DFT results

Compound & Symmetry & experiment & Functional & Result \\
\hline
ordered Rb1.5Na0.5PuSe3 & C2/m & - & r2SCAN+rVV10 & mean Rb Bader volume 28.6 Å³; mean Na Bader volume 9.9 Å³; mean Pu Bader volume 20.3 Å³; mean Se Bader volume 39.1 Å³ \\
InCuCsP6O18 & P-1 & - & r2SCAN meta-GGA & net magnetic moment μ 0.04 Bohr magnetons per atom \\
NbCu2NdSr2O8 & I4/mcm & - & r2SCAN meta-GGA & TN (without 4f moments) 238 K; MFA critical temperature neglecting the 4f magnetic moments 399 K; Curie-Weiss temperature ΘCW (4f moments not included) -308 K \\
ZnRuHf2 & P4/mmm & - & r2SCAN meta-GGA & N(EF) 0.28 per eV per atom \\
Bi2Ba5P & C2/c & - & r2SCAN+rVV10 & mean Ba Bader volume 35.8 Å³; mean Bi Bader volume 63.3 Å³; mean P Bader volume 43.9 Å³ \\
WBa3O5Cl2 & Cmcm & - & HSE06 hybrid DFT & computed band gap 5.14 eV \\
ordered Mg0.4Zn0.6 & Fdd2 & - & r2SCAN meta-GGA & ratio of absorption cross-section to particle volume for a small sphere suspended in water at wavelengths of 400 to 700 nm 6.8 μm²/μm³; ratio of absorption cross-section to particle volume for a small sphere suspended in water at wavelengths of 700 to 1350 nm 1.4 μm²/μm³ \\
Cu2IrMg3 & P-3m1 & - & r2SCAN meta-GGA & iridium 5d occupation number per atom 8.8; EF-referenced center of mass of the occupied Ir 5d partial DOS -2.25 eV; copper 3d occupation number per atom 9.8; EF-referenced center of mass of the occupied Cu 3d partial DOS -3.12 eV \\
SrAlGe3 & I4mm & - & r2SCAN meta-GGA & computed band gap 0.00 eV \\
β-MgCl2 & P-3m1 & MgCl2 (R-3m): band gap 9.2 eV & HSE06 hybrid DFT & computed band gap 6.95 eV \\
Mn3MoTi2 & P4/mmm & - & r2SCAN meta-GGA & Ti-3d N(EF) per eV per Ti atom 0.23; Mo-4d N(EF) per eV per Mo atom 0.22; Mn-3d N(EF) per eV per Mn atom 0.44 \\
SnAuAgCa & F-43m & - & r2SCAN meta-GGA & N(EF) 0.26 per eV per atom \\